First-principles data

In4Ga3AlSe8 [P-42m], Zn substituting for In, 1 in 8; r²SCAN; density of states within about 0.4 eV of the Fermi level 0.073 states/eV per atom
Ta5Ru6Cu [Immm]; HSE; density of states within about 0.4 eV of the Fermi level 0.500 states/eV per atom
Y3Ni2AuIn3 [P31m]; r²SCAN; density of states within about 0.4 eV of the Fermi level 0.568 states/eV per atom
NaCl-type YTe; rev-vdW-DF2; density of states within about 0.4 eV of the Fermi level 0.549 states/eV per atom; shear modulus (Hill average) 22.70 GPa; Young's modulus (Hill average) 61.07 GPa; elastic constant C11 163.7 GPa; elastic constant C12 16.66 GPa; elastic constant C44 7.40 GPa